Calculated properties

Task: estimate the r2SCAN, with independent particles result for LaYO2 (space group R-3m).
Answer: film's extinction coefficient k at 365 nm 0.47 and film's refractive index n at 365 nm 1.43

Task: estimate the r2SCAN, with independent particles result for TaNb4C5 (space group I4/m).
Answer: film's extinction coefficient k at 365 nm 1.57 and film's refractive index n at 365 nm 3.36

Q: What does r2SCAN, with independent particles give for CrTi2Se4 (space group C2/m)?
A: The film's extinction coefficient k at 365 nm is 1.48 and the film's refractive index n at 365 nm is 2.76.

Task: estimate the r2SCAN, with independent particles result for Ho3AsS2 (space group Immm).
Answer: film's extinction coefficient k at 365 nm 0.87 and film's refractive index n at 365 nm 2.48